Simulation summary

a Ge dangling bond (backed by three Si) with N in place of the Ge near the interface of SiO2 on relaxed Si0.75Ge0.25(001), 0.6 Å into the Si0.75Ge0.25 from interface 2 by TASK (remark: one site in one model; one charge is only metastable; the same calculation in HSE06 missed its lab check) -> 0/-1 CTL relative to the Si0.75Ge0.25 VBM 1.19 eV, 0/-2 CTL relative to the Si0.75Ge0.25 VBM 1.14 eV, -1/-2 CTL relative to the Si0.75Ge0.25 VBM 1.09 eV
extra hydrogen atom in an interstitial position near the boundary between HfO2/SiO2 and the (001) face of Si0.75Ge0.25 strained to match silicon, 1.4 Å into the amorphous SiO2 from interface 4, the lower (001) face of Si0.75Ge0.25 against SiO2, bonded to 1 Si at charge +1, bonded to 1 Si at charge -1 by r2SCAN (remark: one site in one model; its rebonding leaves an atom further out short of a bond; the same calculation in HSE06 missed its lab check) -> +1/0 CTL relative to the Si0.75Ge0.25 VBM 0.05 eV, 0/-1 CTL relative to the Si0.75Ge0.25 VBM 0.51 eV